the gas-phase ligand exchange Ir(acac)(CO)2 + SiH(CH3)3 → IrH(CO)2 + Si(CH3)3(OC(CH3)(CHC(CH3)(O))) (acac: acetylacetonate) was studied in PW6B95-D3(BJ)//ωB97X-D3(BJ) (remark: not checked against measurements), where its reaction enthalpy at 298 K equals 130.1 kJ/mol.

single Mn atom on freestanding monolayer 1H-MoSe2 with one Mo and its six coordinating Se atoms removed was studied in HSE06+rVV10 on r2SCAN+rVV10 geometries (remark: the same calculation in r2SCAN+rVV10 missed its lab check; the empty opening is metastable; a lower state that displaces an atom of the sheet isn't counted), where its binding energy (at its deepest site, against the free atom, positive if bound) equals 4.56 eV and its energy relative to an adatom on the pristine sheet (at its deepest site) equals -3.88 eV.

Within RPBE, a Si dangling bond (backed by three Si, a centre of the Pb family) near the interface of Si2N2O on Si(001) (0.8 Å into the Si from interface 1, total charge 0, reaction: Si-H + H2O → Si-OH + H2) (remark: one path at one site in one model; the bonds that change differ from those named; not checked against measurements) is found to have an energy of the initial state relative to the neutral passivated site alone and H2O in the gas of 0.79 eV, an energy of the transition state relative to the neutral passivated site alone and H2O in the gas of 2.72 eV and an energy of the final state relative to the neutral passivated site alone and H2O in the gas of 0.58 eV.

Within transition-state theory on ωB97M-V//r2SCAN+rVV10, the reaction O-H* + HfCp(OMe)3 → O-Hf(C5H5)(OMe)2* + MeOH (HfCp(OMe)3 = (cyclopentadienyl)trimethoxohafnium) on a-Ta2O5 with an OH site density of 4.7 sites/nm² (1.27 nm² surface unit cell, gas-phase pressure of 10 Pa) (remark: r2SCAN+rVV10 missed its lab check on sticking probabilities; includes a rearrangement of the surface; one patch of a glass that a learned potential made; the slab has a lower form; with estimated vibrations) is found to have a log10 of the net rate per site in s⁻¹, ignoring competing reactions (150 °C) of 4.1, a log10 of the net rate per site in s⁻¹, ignoring competing reactions (250 °C) of 4.1, a log10 of the net rate per site in s⁻¹, ignoring competing reactions (350 °C) of 4.1 and a log10 of the net rate per site in s⁻¹, ignoring competing reactions (450 °C) of 4.0.

Within rev-vdW-DF2, the reaction MoO2Cl2(g) + 3 SiH3CH3(g) → MoSi2(s) + SiCl2(g) + 2 CO(g) + 15/2 H2(g) + CH3(g) (remark: this method missed its lab check, putting depositions too far uphill) is found to have an electronic reaction energy of 5.73 eV, a reaction free energy with each gas at 1 bar (200 °C) of 0.53 eV, a reaction free energy with each gas at 1 bar (300 °C) of -0.36 eV and a reaction free energy with each gas at 1 bar (400 °C) of -1.26 eV.

Within GGA-PBEsol, W on Rh(110) in pseudomorphic registry (remark: the same calculation in r2SCAN+rVV10 missed its lab check on wetting) is found to have an energy per atom to add monolayer 1 from the unstrained bulk metal (negative if it wets) of 0.32 eV, an energy per atom to add monolayer 2 from the unstrained bulk metal of 0.40 eV, an energy per atom to add monolayer 3 from the unstrained bulk metal of 0.40 eV, a change in surface energy from the first monolayer, against the bulk metal of 0.51 J/m², a binding energy per atom of the first monolayer against free atoms (positive if bound) of 8.82 eV and an energy per atom to bury the first monolayer under the substrate's top layer of -0.97 eV.

Within GGA-PBEsol, Hf0.5Zr0.5O2:Sr (Pca2₁, 3.12% cation-site substitution, 1.56% of O sites vacant for charge balance) ((111) film, εxx = εyy = -3%, single SQS cell (Zr16Hf15SrO63)) (remark: not checked against measurements) is found to have a lattice constant a of 5.185 Å, a lattice constant b of 4.992 Å and a lattice constant c of 5.033 Å.

A C atom (bonded to 3 H and C) of intact adsorbed EtCOOH on Al2O3 (amorphous, 7.2 surface OH per nm²) (θ = 0.90 nm⁻²) was studied in HSE06 ΔSCF on r2SCAN+rVV10 geometries (remark: one small patch, and a learned potential made the glass; the surface is metastable, as it has a lower form), where its core-level C 1s binding energy (from the vacuum level of the adsorbate-free surface, calibrated to one measured line) equals 290.60 eV.